palladium bismuth selenide (Pd₅BiSe₂) in I4/mmm, 2D sheet, 1 monolayer
functional: PET-MAD-S 1.6 (machine-learned potential)
remark: doubtful: it includes the strain energy of another functional's geometry
formation energy: -0.2 eV atom⁻¹

La8AsTe4S3 in R-3m, O substituting for S, 1 in 6
functional: r2SCAN
unit cell dimension a: 8.646 Å
c-axis lattice parameter: 22.00 Å
avg. dopant–NN distance (6 neighbors): 2.752 Å
relative change in volume per atom: -2.003 %